First-principles data

α-cristobalite SiO2(101) with 4.9 single silanols per nm², band of the antisymmetric deformation of CH3 bonded to N (4 modes per cell) at the reacting site after the step O-HfCl3* + Me2NNH2 → O-HfCl2(NHNMe2)* + HCl (earlier: HfCl4 binds at O-H and loses Cl as HCl), 1.6 nm² cell | DFT (PBEsol) (remark: not checked against measurements; the product may have lower forms; rough, from few k-points) | sum of the two in-plane components of the infrared intensity per cell 24 km/mol